Simulation summary

monoclinic Rb₂Mg₃Cl₈ (rubidium magnesium chloride) (C2/m) was studied in r2SCAN+rVV10, where its mean Bader charge on rubidium atoms equals 0.87 e, its mean Bader charge on magnesium atoms equals 1.74 e and its mean Bader charge on chlorine atoms equals -0.87 e.